Simulation summary

Q: What does r²SCAN give for SrCu2GeSe4 (space group Ama2) (remark: signs depend on the cell's orientation)?
A: The d15 coefficient is 2.5 pC/N, the d24 coefficient is -1.6 pC/N, the d31 coefficient is 4.5 pC/N, the d32 coefficient is -5.5 pC/N and the d33 coefficient is -0.8 pC/N.